Compound	Space group	Functional	Average 400–700 nm optical absorption per particle volume for a small spherical nanoparticle in water [μm² per μm³]
rhombohedral CuNi3O6	R3, No. 146	r2SCAN	18.3